* tetragonal Hf0.5Zr0.5O2 (P42/nmc) whose cation sites are 12.5% Al and 6.25% Si and whose O sites are 3.12% vacant for charge compensation, fully relaxed, single Hf13Zr13Al4Si2O62 SQS: PBEsol (remark: not checked against measurements; the tetragonal cell is distorted, and is tetragonal only on average) average high-frequency dielectric constant ε∞ 4.89
* N2 adsorbed on bare α-quartz SiO2(0001), closed by siloxane bridges, coverage 0.70 per nm², intact: ωB97M-V//r2SCAN+rVV10 (remark: not checked against measurements) adsorption energy (negative if bound) -0.12 eV
* amorphous In-Ga-Zn oxide (In:Ga:Zn = 10:1:1), H atom (neighbours In at 1.87 Å (which has 5 O), In at 2.19 Å (5 O); nearest O at 2.41 and 2.63 Å) at interstitial H (charge -1; as H on metal; nearest metals In at 1.9 Å, In at 2.2 Å, In at 2.6 Å, In at 3.2 Å and In at 3.3 Å): HSE06 on r2SCAN geometries (remark: such values missed their lab check, which had only other elements; a learned potential made the glass; usually not the lowest form at this charge) ²H quadrupolar coupling constant (C_Q) 0.034 MHz, quadrupolar asymmetry 0.31
* bare CoSi2(111), ending in a Si-Co-Si trilayer, C atom (bonded to H and 2 C; one of 5 alike) of intact adsorbed aniline, coverage 0.91 per nm²: PBEsol ΔSCF on r2SCAN+rVV10 geometries (remark: its lab check passed, but had no case like this) binding energy of the C 1s photoemission line (zero at the Fermi level, calibrated using one measured line) 284.50 eV
* one Au atom on free-standing pristine monolayer 1H-MoS2: r2SCAN+rVV10 (remark: not checked against measurements) barrier to cross the sheet from its landing position 6.14 eV
* crystalline ZnO (P63mc), etch reaction ZnO(s) + 2 CF3COOH(g) → Zn(CF3COO)2(g) + H2O(g): ωB97M-V//r2SCAN+rVV10 (remark: only r2SCAN+rVV10 has a lab check's verdict) overall reaction energy per atom removed 0.91 eV
* amorphous Al2SiO5 network, reaction Si-O + H2O → Si-OH + H-O of one molecule with one Si-O bond, lowest value found among bonds of this type: r2SCAN+rVV10 (remark: this method missed its lab check on reaction energies; a learned potential made the glass; the search is unsure in glasses with a metal) reaction energy relative to the gas-phase molecule and the pristine glass (negative = exothermic) -1.08 eV
* HMe-amd adsorbed on Al/Ir-terminated IrAl(110), HMe-amd: N,N'-dimethylacetamidine: r2SCAN+rVV10//rev-vdW-DF2 (remark: the same calculation in rev-vdW-DF2 missed its lab check on binding energies) harmonic-oscillator adsorption free energy at 10 Pa, 200 °C -0.23 eV, harmonic-oscillator adsorption free energy at 10 Pa, 300 °C 0.10 eV, harmonic-oscillator adsorption free energy at 10 Pa, 400 °C 0.42 eV
* nickel solute at the Σ3[1-10](111) symmetrical tilt grain boundary in body-centered cubic tungsten, W-site substitution at the site of greatest compression, GB area per solute 0.70 nm²: r²SCAN (remark: this method missed its lab check) impurity segregation energy with respect to the substitutional position in bulk W (negative = attractive) -1.79 eV
* monoclinic HfO2 (P21/c) alloyed with Lu and Ta at 6.25% and 6.25% of the metal sites, respectively, fully relaxed, single Hf28Lu2Ta2O64 SQS: HSE06 one third of the trace of the static dielectric tensor at fixed strain 17.5, minimum principal value of the static relative permittivity tensor at fixed strain 14.6, intermediate principal component of the static permittivity tensor (clamped) 18.0, maximum principal static dielectric constant, strain-clamped 19.8
* SiCl4 adsorbed on chlorinated α-Al2O3(0001), with 5.1 terminal Cl and 5.1 bridging OH per nm², coverage 0.73 per nm², intact: r2SCAN+rVV10 closest nonbonded Cl···Cl contact between adsorbate and surface 3.75 angstrom, largest-magnitude change in Si-Cl bond length on adsorption (signed) 0.001 angstrom
* AlPt (P2_13): PBEsol + non-self-consistent spin-orbit coupling on rescaled r2SCAN geometries (remark: not checked against measurements) ballistic conductance per cross-sectional area of the bulk crystal for [010] transport at 300 K 0.198 ×10¹⁵ S/m²